DFT results

With HSE06, we obtain for Zn on Y's site in YAl3N4 [Cm] (an ordered alloy) (remark: this charge state isn't settled) a nearest-neighbor Zn-N distance (charge state +2) of 1.89 angstrom and a displacement of Zn from the lattice site in charge state +2 of 0.55 angstrom.